Simulation summary

C substituting for O close to the interface between amorphous Al$_2$O$_3$ and bixbyite In$_2$O$_3$(001), 2.5 Å from interface 1, on the bixbyite In$_2$O$_3$ side; HISS (remark: one site in one model; a metastable level in HSE06; includes a wider rearrangement of the stack; the same calculation in HSE06 missed its lab check); E(+3/+2) − E$_V$ in bixbyite In$_2$O$_3$ 1.41 eV